Calculated properties

[DFT (r2SCAN)] Ti4O5 (space group P4/n): heat of formation = -2.95 eV atom⁻¹
[r2SCAN+U] Co1 Cu2 O5 Si1 (space group C2/c, monoclinic), temperature: 300: 4-phonon to total scattering rate ratio τ_4ph⁻¹/τ_tot⁻¹ for heat-carrying modes (phonon BTE, r2SCAN+U, 300 K) = 9.7 %, thermal-conductivity-weighted median phonon mean free path Λ50 at 300 K (Boltzmann transport, r2SCAN with Hubbard U) = 6.0 nm
[DFT (r2SCAN)] Th3Mn (space group Cmcm), (041) surface: surface energy = 1.13 J/m^2
[DFT (r2SCAN)] Al1 Fe3 H1 (space group Pm-3m, cubic): percentage of the positive CTE contribution offset by negative-Grüneisen modes at 300 K (r2SCAN) = 0.00 %, orientationally averaged coefficient of linear thermal expansion αL at 300 K from fully quasiharmonic r²SCAN calculations = 10.7 10⁻⁶/K
[DFT (r2SCAN)] A15 Mo3Pt (111) surface: electron work function = 4.32 eV
[DFT (r2SCAN)] Ca1 La1 Mg1 O6 Ta1 (110) surface (space group Pc, monoclinic): surface energy = 1.45 J/m^2
[Meep, on r2SCAN] inverse perovskite Sc3AlN: image contrast of the mask's dense lines = 93.1 %, mask-induced best-focus difference between two pitches = 11.0 nm
[DFT (r2SCAN)] Al4 Hf1 Ni2 Zn1 (001) surface (space group I4/mmm, tetragonal), spin-restricted: surface energy = 1.95 J/m^2
[DFT (r2SCAN)] Ba3 Ir1 (space group Pnma, orthorhombic): heat of formation = -0.14 eV atom⁻¹
[r2SCAN+DMFT at 600 K with a fixed double counting, paramagnetic, with an assumed rate for phonons] Fe3 Ga1 Si2 (space group P4/mmm, tetragonal), double counting: fixed, bands: r2scan, kelvin: 600 (remark: with mostly assumed scattering): electrical resistivity at 600 K from dynamical mean-field theory = 34.3 μΩ·cm, paramagnetic-state thermoelectric power at 600 K from dynamical mean-field theory = -30 μV K⁻¹
[r2SCAN+U] Al1 Cr1 O3 (space group R-3, rhombohedral) (remark: without scattering by spins): r2SCAN+U phonon thermal conductivity in the a direction at 300 K from Boltzmann transport theory = 31.86 W m-1 K-1, r2SCAN+U phonon thermal conductivity in the b direction at 300 K from the Boltzmann transport equation = 31.86 W m-1 K-1, c-axis lattice thermal conductivity at 300 K from the Boltzmann transport equation with r2SCAN+U = 33.64 W m-1 K-1, largest principal value of the r2SCAN+U BTE lattice thermal conductivity tensor at 300 K = 33.64 W m-1 K-1, directionally averaged isotopically pure lattice thermal conductivity κ_lat at 300 K from the Boltzmann transport equation with r²SCAN+U = 32.67 W m-1 K-1
[r2SCANh, of the electrons alone, at long wavelengths] Ba1 O12 Se4 Y2 (space group P-1, triclinic): birefringence Δn = 0.100, refraction index = 1.716
[DFT (r2SCAN)] α-BaZn2As2 (space group Pnma, orthorhombic): elastic shear modulus = 35 GPa, elastic modulus = 87 GPa
[vdW-DF3-opt2] RbAgCd2 (space group R3m): theoretical density = 5.38 g/cc, ΔE vs. competing phases = 23 meV/atom, DOS(EF) = 0.43 per eV per atom
[hybrid DFT (HSE06)] Li2PdO3 (space group C2/m): heat of formation = -1.29 eV atom⁻¹
[DFT (r2SCAN)] Ca2 Ho1 O6 Ta1 (space group P2_1/c, monoclinic): elastic shear modulus = 87 GPa, elastic modulus = 219 GPa
[Boltzmann equation in r2SCAN+rVV10] Cd1 Mg1 P4 Sn2 (space group I-4, tetragonal): relative coherence contribution to the lattice thermal conductivity at 300 K (BTE, r2SCAN) = 0.34 %, ratio of the largest to the smallest principal lattice thermal conductivity at 300 K in r2SCAN with van der Waals interactions = 1, smallest principal value of the lattice thermal conductivity tensor at 300 K from r²SCAN with van der Waals interactions = 14.57 W m-1 K-1, average frequency-normalised phonon broadening at 300 K from r2SCAN including dispersion interactions = 0.6 %, r2SCAN BTE lattice thermal conductivity at 300 K, averaged over x, y and z = 14.57 W m-1 K-1
[DFT (r2SCAN)] Mn4Fe2Ga3 (space group I4/mmm), (110) surface: electron work function = 4.27 eV
[r2SCAN, with independent particles] Mg5Ag4Bi (space group P4/mmm): film extinction coefficient at 193 nm = 1.54, refractive index n of the film at 193 nm = 0.64
[AMSET without the carriers' screening of phonons (r2SCAN's bands fitted to HSE06's, with spin-orbit coupling)] Ag1 La1 O1 Te1 (space group P4/nmm, tetragonal): fraction of hole scattering due to polar phonons in the pure crystal at 900 K = 98 %, AMSET p-type PF_best/PF_worst at 900 K and the optimal doping for the best axis = 28.3, maximum p-type power factor along the best axis at 900 K from AMSET = 8.0 μW/(cm K²), AMSET-predicted p-type electrical conductivity at a carrier density of 10¹⁹ cm⁻³ and T = 900 K = 10 S/cm, μh (p = 10¹⁹ cm⁻³, 900 K, AMSET) = 6 cm² V⁻¹ s⁻¹
[Boltzmann equation in r2SCAN] Cd1 Mg2 Se5 Zn2 (space group Imm2, orthorhombic): relative coherence contribution to the lattice thermal conductivity at 300 K (BTE, r2SCAN) = 1.86 %, highest-to-lowest directional ratio of lattice thermal conductivity κl at 300 K obtained by solving the BTE with r2SCAN force constants = 1.60, κ_lat along the lowest-conductivity axis (T = 300 K, BTE, r²SCAN) = 5.11 W m-1 K-1, mean relative phonon linewidth at 300 K (BTE, r2SCAN) = 1.08 %, r2SCAN BTE lattice thermal conductivity at 300 K, averaged over x, y and z = 6.73 W m-1 K-1, r2SCAN orientationally averaged lattice thermal conductivity κ_lat for 20 nm grains at 300 K = 1.9 W m-1 K-1
[Kwant, on bands from HSE06 with spin-orbit coupling] barium triselenide (space group Aea2, orthorhombic): J_peak (forward tunnelling) = -0.05 log₁₀ of A/cm², zero-bias tunnelling resistance-area product R0A = -1.9 log₁₀ of Ω cm², tunneling current density at 0.3 V reverse bias = 2.9 log₁₀ of A/cm²
[r2SCAN+rVV10] Ag1 As2 In3 Te2 (space group P-4m2, tetragonal): elastic shear modulus = 19 GPa, elastic modulus = 50 GPa
[perturbation theory (r2SCAN)] Cu2 S3 Si1 (space group Cmc2_1, orthorhombic): AMSET input high-frequency relative permittivity = 7.9